[DFT (PBEsol)] Rb4KI5 (I4/mmm, No. 139), (100) face, 10.2 Å thick layer: electron affinity = 1.8 eV